Computed values

DFT-r2SCAN predicts that Y3Au4Al2 in Amm2 has an electrons per atom (filled shells, Y 4d) of 2.1, a band centre from the Fermi level (filled shells, Y 4d) of -2.65 eV, an electrons per atom (filled shells, Au 5d) of 9.5, a band centre from the Fermi level (filled shells, Au 5d) of -5.25 eV, an electrons per atom (filled shells, Al 3p) of 2.5 and a band centre from the Fermi level (filled shells, Al 3p) of -2.96 eV.
r²SCAN+rVV10 gives monoclinic BiZnCa in C2/m an electrons per atom (filled shells, Zn 3d) of 10, a band centre from the Fermi level (filled shells, Zn 3d) of -7.94 eV, an electrons per atom (filled shells, Bi 6s) of 1.9, a band centre from the Fermi level (filled shells, Bi 6s) of -11.46 eV, an electrons per atom (filled shells, Bi 6p) of 4.7 and a band centre from the Fermi level (filled shells, Bi 6p) of -2.70 eV.
DFT-r2SCAN gives Y4CuPSe2 in P2/m an electrons per atom (filled shells, Y 4d) of 2.1, a band centre from the Fermi level (filled shells, Y 4d) of -2.77 eV, an electrons per atom (filled shells, Cu 3d) of 9.7, a band centre from the Fermi level (filled shells, Cu 3d) of -3.32 eV, an electrons per atom (filled shells, P 3p) of 4.0 and a band centre from the Fermi level (filled shells, P 3p) of -3.08 eV.
r²SCAN+rVV10 predicts that Rb2OSeCl4 in Cmcm has an electrons per atom (filled shells, Cl 3p) of 5.5 and a band centre from the valence band top (filled shells, Cl 3p) of -1.12 eV.